DFT results

MgZnSeS (P3m1, No. 156) | HSE06 | calculated least direct gap: 2.86 eV | calculated band gap with spin-orbit coupling: 2.74 eV | calculated least direct gap with spin-orbit coupling: 2.74 eV
MgPd2Sn (P4/mmm, No. 123) | r2SCAN | colour CIELAB (L*): 80 | colour CIELAB (a*): 4 | colour CIELAB (b*): 20 | colour CIELAB (C*): 20
K3Cr(O2)4 (I-42m, No. 121) | r2SCAN | Curie Weiss temperature: -1.0 K
Sr2PbMnCl8 (P2/m, No. 10) | r2SCAN+U+rVV10 | nearest neighbours (Mn–Cl): 2.56 Å | nearest neighbours (Pb–Cl): 2.84 Å | nearest neighbours (Sr–Cl): 2.86 Å